Computed values

formula, system, functional, remark, Gibbs energy barrier at 25 °C (largest rise from the reactants or any minimum reached first) [kJ/mol], "log10 of the Eyring rate per bond in s⁻¹ (25 °C, 1 mol/L of etchant)"
"Si(SiH3)2(OH)-H + HF (Si-H cleavage in water, Si cluster model)", "associative pathway, 3 additional explicit waters, etchant concentration 1 mol/L", LC-ωPBE-D3(BJ)/SMD//B3LYP-D4, this method missed its lab check, 68.5, 0.8